Calculated properties

| crystal | symmetry | method | result |
|---|---|---|---|
| Bi4S4Br2ICl | No. 42 | DFT (PBEsol) | computed band gap 1.51 eV |
| Na2Tl2Se5S | No. 8 | DFT (PBEsol) | mean distance from S to its nearest neighbour 2.295 Å; mean distance from Se to its nearest neighbour 2.379 Å |